According to DFT (LDA), a neutral Pb vacancy (4-fold site) in PbZnS2 (P3m1) (32-atom cell) has a calculated largest gap near EF of 0.532 eV and a calculated gap between the highest occupied and lowest unoccupied levels of 0.000 eV. According to DFT-r2SCAN, FeMg₆MnO₈ (No. 123) (remark: doubtful: the run may have ended in a false, metastable or unconverged electronic or spin state) has an a of 4.235 Å and a unit-cell parameter c of 8.578 Å. At the r2SCAN+rVV10 level, La substituting for Ba in BaCrS2 (P4/nmm) (1 in 8) (remark: doubtful) shows a total spin magnetic moment of the cell of 0.128 Bohr magnetons and a highest spin moment of any atom of 3.363 Bohr magnetons. At the DFT-PBEsol level, a (110)-oriented surface of HfIr₈ (No. 139) (film 11.6 angstroms in thickness) shows an electron work function of 5.36 eV. At the DFT-r2SCAN level, BaCaIrZn6 (P3m1) shows a ρ_calc of 7.084 g/cm³, a nearest-neighbor distance averaged over all atoms of 2.709 Å, an a of 5.991 Å, a unit-cell parameter c of 5.746 Å, a mean Ca–neighbor distance (18 nearest neighbors) of 3.395 Å and a mean Ba–neighbor distance (18 nearest neighbors) of 3.436 Å. At the r2SCAN+D3(BJ) level, S₂Se₄Sn₂Ti (No. 12) shows an a of 13.65 Å, a cell length b of 3.680 Å, a unit-cell parameter c of 8.932 Å, a ρ_calc of 5.114 g/cm³, a nearest-neighbor distance averaged over all atoms of 2.579 Å and an angle β between the conventional lattice vectors a and c of 105.6 degrees. According to DFT-HSE06, a neutral vacant chlorine site (VCl) in a sheet of AlCl₆Co (cell size N_atoms = 32) (remark: doubtful: the cells may be in different spin or electronic states, so their differences needn't come from the stated change) has a valence band maximum below the vacuum level of 7.52 eV. According to DFT-r2SCAN, a (001)-oriented surface of Ba₂SnTe₃ (No. 15) (film 13.6 angstroms in thickness) has an electron affinity χ of 2.10 eV. At the DFT-r2SCAN level, VIr8Ni2 (C2/m) shows a density of states within about 0.4 eV of the Fermi energy of 0.949 states/eV per atom. At the DFT-r2SCAN level, a (010)-oriented surface of ordered Si₀.₅Ge₀.₅ (No. 8) (H-terminated 5.9 Å slab) shows an electron affinity χ of 3.18 eV. According to PET-MAD-S 1.6 (machine-learned potential), neutral antisite tungsten on the iridium sublattice (WIr) (site 3 of 4) in Ir₉PtW₂ (No. 123) (48-atom supercell, elemental reference states) has a defect formation enthalpy ΔHf of 0.69 eV. At the DFT-r2SCAN level, a neutral Si-on-Mn antisite (site 2 of 2) in Na2MnSiSe4 (P-4) (32-atom cell) shows a calculated largest gap near EF of 1.135 eV and a calculated gap between the highest occupied and lowest unoccupied levels of 1.135 eV. At the r2SCAN+rVV10 level, PtS₆SnV (No. 8) shows a magnetization M of 0.11 μ_B/atom. According to DFT-r2SCAN, neutral antisite cadmium on the tellurium sublattice (CdTe) (site 2 of 7) in Cd₆HgTe₇ (No. 160) (cell size N_atoms = 42) (remark: doubtful) has a total spin magnetic moment of the cell of 0.000 Bohr magnetons. At the DFT-r2SCAN level, RhTa (No. 51) shows a volume of 15.6 A^3/atom. At the DFT-PBEsol level, a neutral W vacancy (site 2 of 3) in W3MoSi2C6 (P3m1) (48-atom cell) shows a density of states within about 0.4 eV of the Fermi energy of 0.418 states/eV per atom.